Simulation summary

Crystal, Symmetry, Theory, Result, observed
double perovskite Ba2ScNbO6, Fm-3m, HSE06, theoretical minimum vertical gap between the valence and conduction bands 4.23 eV, -
LiLuSeTe, R3m, HSE06, theoretical minimum vertical gap between the valence and conduction bands 3.13 eV; volumetric mass density 6.47 g/cm3; signed distance to the hull of all other phases (positive above) 23 meV per atom, -
NaSr4N2I3, P-6m2, r2SCAN, theoretical minimum vertical gap between the valence and conduction bands 2.37 eV, -
CoSSb, Pca2₁, HSE06, theoretical minimum vertical gap between the valence and conduction bands 1.51 eV, "CoSSb (Pbca): band gap = 0.69 eV (thermal gap from high-temperature resistivity, Arrhenius fit of resistivity)"